Formula  System  Method  Remark  Highest recoil energy among the slab's silicon atoms [eV]  Highest recoil energy among the slab's nitrogen atoms [eV]  Highest recoil energy among the slab's hydrogen atoms [eV]
NH2- and NH-terminated a-Si3N4 (rearranged structure)  one impact of a neutral 5 eV H atom, incident along the normal, on a line that passes 1.12 Å from N 4.2 Å below the top and 0.41 Å from Si 5.2 Å below the top, slab at 0 K  r²SCAN molecular dynamics  the total energy wasn't well conserved; one trajectory, not a mean; a learned potential made the glass  0.25  0.17  0.04